| crystal | symmetry | functional | volume [Å³/atom] |
|---|---|---|---|
| orthorhombic As2 La4 P1 Sb1 | Cmmm | DFT-r2SCAN | 30.6 |
| monoclinic I2 P1 Sb1 Sr4 | P2/m | DFT-r2SCAN | 37.6 |